Calculated properties

Within ωB97M-V//ωB97X-D3(BJ), the gas-phase dissociation Ni(CO)2(CNMe)⁺ → Ni(CO)(CNMe)⁺ + CO (CNMe: methyl isocyanide) (remark: not checked against measurements; far from the other functionals; the double hybrid and the other functionals disagree) is found to have a reaction energy for dissociation at 0 K of 0.83 eV.
the gas-phase dissociation W(tBu)F5⁻ → WF5 + tBu⁻ was studied in ωB97M-V//ωB97X-D3(BJ) (remark: not checked against measurements), where its reaction energy for dissociation at 0 K equals 4.70 eV.
the gas-phase dissociation Ta(NtBu)F⁺ → TaF + NtBu⁺ (rearranged) was studied in ωB97M-V//ωB97X-D3(BJ) (remark: not checked against measurements), where its reaction energy for dissociation at 0 K equals 4.56 eV.
Within ωB97M-V//ωB97X-D3(BJ), the gas-phase dissociation SiH2(CF3)⁺ (rearranged) → SiH2⁺ + CF3 (remark: not checked against measurements) is found to have a reaction energy for dissociation at 0 K of 5.01 eV.
Within ωB97M-V//ωB97X-D3(BJ), the gas-phase dissociation SeMe⁻ → Se + CH3⁻ (remark: not checked against measurements) is found to have a reaction energy for dissociation at 0 K of 4.30 eV.
Within ωB97M-V//ωB97X-D3(BJ), the gas-phase dissociation TiCpF⁺ → TiF + Cp⁺ (remark: not checked against measurements; unsure, as CCSD(T) disagrees) is found to have a reaction energy for dissociation at 0 K of 6.29 eV.
the gas-phase dissociation iPr-amd⁺ (rearranged) → (CH3)2CHNCNCH(CH3)2⁺ + CH3 (parent molecule: the neutral radical of the N,N'-diisopropylacetamidinato ligand) was studied in ωB97M-V//ωB97X-D3(BJ) (remark: not checked against measurements), where its reaction energy for dissociation at 0 K equals 3.90 eV.
Within ωB97M-V//ωB97X-D3(BJ), the gas-phase dissociation SiH2(SMe2)⁺ → SiH2⁺ + Me2S (remark: not checked against measurements) is found to have a reaction energy for dissociation at 0 K of 3.10 eV.